DFT results

| compound | case | functional | minimum Ni–Sb interatomic distance in charge state 0 [Å] | off-center displacement of Ni (charge state 0) [Å] | minimum Ni–Sb interatomic distance in charge state -1 [Å] | off-center displacement of Ni (charge state -1) [Å] | minimum Ni–Sb interatomic distance in charge state -2 [Å] | off-center displacement of Ni (charge state -2) [Å] |
|---|---|---|---|---|---|---|---|---|
| AlSb | Ni replacing Al | r2SCAN+rVV10 | 2.53 | 0.09 | 2.51 | 0.10 | 2.48 | 0.03 |